{"compound": "triclinic ZnIn2TeS3", "space_group": "P1", "method": "r²SCAN+rVV10 and r²SCAN", "remark": "signs depend on the cell's orientation", "piezoelectric modulus e31 [C m⁻²]": -0.01, "piezoelectric modulus e32 [C m⁻²]": 0.07, "piezoelectric modulus e33 [C m⁻²]": 0.05, "piezoelectric modulus e34 [C m⁻²]": -0.05, "piezoelectric modulus e35 [C m⁻²]": -0.06, "piezoelectric modulus e36 [C m⁻²]": 0.27}
{"compound": "cubic MgZn3S4", "space_group": "P-43m", "system": "hole transport", "method": "r²SCAN with spin–orbit coupling", "thermoelectric power (TEP) at 600 K with doping of 1e+18 per cubic centimetre [μV K⁻¹]": 710, "thermoelectric power (TEP) at 600 K with doping of 1e+19 per cubic centimetre [μV K⁻¹]": 512, "thermoelectric power (TEP) at 600 K with doping of 1e+20 per cubic centimetre [μV K⁻¹]": 317, "thermoelectric power (TEP) at 600 K with doping of 1e+21 per cubic centimetre [μV K⁻¹]": 140}